Computed values

When the (100) surface of Ga5P2As3 (Imm2) (7.9 Å film) is calculated with r2SCAN, the average distance from each atom to its closest neighbor is 2.373 Å, the distance between the top and bottom atomic planes of the slab is 6.522 Å and the min. internuclear distance is 2.322 Å.
When a (001) slab of Fe (iron) (Fd-3m) (4.4 Å thin film) is calculated with PBE, the average distance from each atom to its closest neighbor is 2.341 Å, the distance between the top and bottom atomic planes of the slab is 3.347 Å and the min. internuclear distance is 2.202 Å.